First-principles data

Within r²SCAN, Ge5Te7 (space group C2/m) is found to have a density of 6.170 g/cm³, a mean distance to the nearest neighbour of 2.801 Å, a lattice constant a of 13.69 Å, a lattice constant b of 4.034 Å, a lattice constant c of 12.32 Å and a β of the conventional cell of 96.28 °.

orthorhombic Ca1 K1 O6 Sn2 (space group Cmmm, #65) (same cell size and shape as KCaNb2O6) was studied in r²SCAN, where its density of states within about 0.2 eV of the Fermi level equals 0.642 states/eV per atom.

Within r²SCAN, tetragonal Al1 Cr1 La2 O6 (space group P4/mmm, #123) (remark: not the ground state) is found to have a hole mass (harmonic mean over directions) of 1.762 m_e, a shear modulus (Hill average) of 131.9 GPa, a Young's modulus (Hill average) of 326.6 GPa, an elastic constant C11 of 385.3 GPa, an elastic constant C12 of 124.9 GPa and an elastic constant C13 of 114.1 GPa.

TiMnIrPt (space group Pmmm) was studied in PBEsol+DMFT, where its largest lasting moment of a d shell in the paramagnet equals 2.908 μB and its largest instantaneous moment of a d shell equals 3.241 μB.

Measurements on unstrained HfS2 (P-3m1) find a bulk modulus of 31.9 GPa. trigonal hafnium(IV) sulfide (space group P-3m1, #164) (same cell size and shape as HfSe2) was studied in rev-vdW-DF2, where its bulk modulus equals 17 GPa.

cubic Li1 Mg1 Pt1 Sb1 (space group F-43m, #216) was studied in r²SCAN, where its formation energy equals -0.66 eV/atom.

trigonal C2 Hf2 Ti1 W3 (space group P3m1, #156) was studied in PBEsol, where its volume equals 14.6 Å³/atom.

cubic F6 Li1 P1 Rb2 (space group Fm-3m, #225) was studied in r²SCAN (remark: doubtful), where its hole mass (harmonic mean over directions) equals 2.589 m_e.